Simulation summary

A15 IrNb3 / optB88-vdW / N(E) within ~0.4 eV of E_F 0.808 states/eV per atom
CrPt4PdP in P4/mmm, Ni substituting for Pt, 1 in 16 / PBEsol / N(E) within ~0.4 eV of E_F 0.709 states/eV per atom / spin polarisation near the Fermi level 72.63 % / net magnetic moment of the simulation cell (spin only) 12.77 Bohr magnetons / highest spin moment of any atom 3.021 Bohr magnetons